Calculated properties

crystal & system & method & remark & result \\
\hline
SiCl2CH3 adsorbed on Si-terminated NbSi2(10-12) & - & optB88-vdW//rev-vdW-DF2 & the same calculation in rev-vdW-DF2 missed its lab check & formation energy relative to CH4(g), SiH4(g), HCl(g) and H2(g) -2.37 eV \\
N-precovered Rh(111) (4.0 N per nm²) with adsorbed CH & in-plane cell area 1.01 nm² & RPBE//rev-vdW-DF2 & the same calculation in rev-vdW-DF2 missed its lab check on clean surfaces & ΔEf [CH4(g)/H2(g) reference] 1.29 eV; E_ads − E_ads(clean surface), positive if weaker 0.27 eV \\